Computed values

PBE0-D3(BJ)//ωB97X-D3(BJ) gives the process e⁻ + Mo(SiH3)F5 → MoF5 + SiH3⁻ (dissociative attachment, gas phase) (remark: not checked against measurements) a thermodynamic threshold (T = 0 K) of -0.42 eV.
CCSD(T)//ωB97X-D3(BJ) predicts that the reaction CuF2(g) + e⁻ → CuF(g) + F⁻(g) (remark: not checked against measurements) has a thermodynamic threshold (T = 0 K) of 0.44 eV.
B2GP-PLYP-D3(BJ)//ωB97X-D3(BJ) gives the gas-phase dissociative electron attachment e⁻ + MoCpH2 → MoCpH⁻ + H (remark: not checked against measurements) a thermodynamic threshold (T = 0 K) of 1.92 eV.
PBE0-D3(BJ)//ωB97X-D3(BJ) predicts that the gas-phase dissociative ionization e⁻ + SbH2(SH) → SbH2⁺ + SH + 2 e⁻ (remark: not checked against measurements) has a thermodynamic threshold (T = 0 K) of 11.26 eV.
CCSD(T)//ωB97X-D3(BJ) gives the process e⁻ + P(OH)3 → P(OH)2 + OH⁻ (dissociative attachment, gas phase) (remark: not checked against measurements) a thermodynamic threshold (T = 0 K) of 2.74 eV.
PBE0-D3(BJ)//ωB97X-D3(BJ) gives the gas-phase dissociative ionization e⁻ + ZnH(OtBu) → Zn(OtBu)⁺ + H + 2 e⁻ (remark: not checked against measurements) a thermodynamic threshold (T = 0 K) of 11.28 eV.
r²SCAN-D4//ωB97X-D3(BJ) predicts that the gas-phase dissociative ionization e⁻ + InMeF(dmp) → InMe(dmp)⁺ + F + 2 e⁻ (dmp: 3-dimethylaminopropyl) (remark: not checked against measurements) has a thermodynamic threshold (T = 0 K) of 10.38 eV.
ωB97M-V//ωB97X-D3(BJ) predicts that the gas-phase ion-pair formation e⁻ + ZnMe(O2CH) → Zn(O2CH)⁻ (rearranged) + CH3⁺ + e⁻ (remark: not checked against measurements) has a thermodynamic threshold (T = 0 K) of 10.94 eV.
r²SCAN-D4//ωB97X-D3(BJ) gives the gas-phase ion-pair formation e⁻ + SiF2(OtBu) → SiF2⁻ + OtBu⁺ (rearranged) + e⁻ (remark: not checked against measurements) a thermodynamic threshold (T = 0 K) of 8.53 eV.
r²SCAN-D4//ωB97X-D3(BJ) predicts that the gas-phase dissociative ionization e⁻ + Ir(iPr-amd)(CO) → Ir(CO)⁺ + iPr-amd + 2 e⁻ (iPr-amd: N,N'-diisopropylacetamidinato) (remark: not checked against measurements) has a thermodynamic threshold (T = 0 K) of 12.37 eV.
ωB97M-V//ωB97X-D3(BJ) gives the H⁻ + BF⁺ ion-pair channel of gas-phase BHF under electron impact (remark: not checked against measurements) a thermodynamic threshold (T = 0 K) of 12.26 eV.
PBE0-D3(BJ)//ωB97X-D3(BJ) gives the reaction Rh(O)H(g) + e⁻ → RhO(g) + H⁻(g) (remark: not checked against measurements) a thermodynamic threshold (T = 0 K) of 1.86 eV.